Computed values

Fe3Rh4Ir2 (space group C2/m) | r2SCAN meta-GGA | sizes of spin moments (with spin-orbit coupling, Fe) 3.19 μB
Ta6Nb5Pt (space group Immm) | r2SCAN meta-GGA | interband ε2 (0.5 eV) 100 | interband ε2 (0.75 eV) 57 | interband ε2 (1 eV) 42 | interband ε2 (1.25 eV) 37 | interband ε2 (1.5 eV) 29 | interband ε2 (2 eV) 21
AgGeTeO6 (space group C2/c) | r2SCAN meta-GGA | electrons per atom (filled shells, Te 5s) 0.7 | band centre from the valence band top (filled shells, Te 5s) -10.15 eV | electrons per atom (filled shells, Te 5p) 1.3 | band centre from the valence band top (filled shells, Te 5p) -5.84 eV | electrons per atom (filled shells, O 2p) 5.0 | band centre from the valence band top (filled shells, O 2p) -3.15 eV
Na3H2At (space group I4/mmm) | r2SCAN shifted to the HSE06 gap+SOC | onset of direct absorption at 1 per μm 4.07 eV | theoretical onset above band gap 0.31 eV | onset of direct absorption at 10 per μm 4.20 eV | direct absorption at 589 nm 0.00 per μm | efficiency of an ideal solar cell 0.5 μm thick by direct absorption 0.0 %
CeHf3O8 (space group P1) | r2SCAN shifted to the HSE06 gap | onset of direct absorption at 1 per μm 3.73 eV | theoretical onset above band gap 0.06 eV | onset of direct absorption at 10 per μm 3.98 eV | direct absorption at 589 nm 0.00 per μm | efficiency of an ideal solar cell 0.5 μm thick by direct absorption 0.4 %
Ba3Te4O11 (space group P-1) | r2SCAN meta-GGA | electrons per atom (filled shells, Ba 5p) 5.9 | band centre from the valence band top (filled shells, Ba 5p) -10.43 eV | electrons per atom (filled shells, Te 5s) 1.3 | band centre from the valence band top (filled shells, Te 5s) -7.93 eV | electrons per atom (filled shells, Te 5p) 2.0 | band centre from the valence band top (filled shells, Te 5p) -3.83 eV
K2CaMgAs2 (space group P-4m2) | r2SCAN+rVV10 | electron density of states mass 0.20 m_e | effective density of conduction states at 300 K 2.3e+18 per cm³ | distance to the next conduction band 1.01 eV | hole mass 2.7 m_e | hole density of states mass 12 m_e | effective density of valence states at 300 K 1e+21 per cm³
Rb3Ag2CoCl9 (space group P-3m1) | r2SCAN+U+rVV10 | volume 25.0 Å³/atom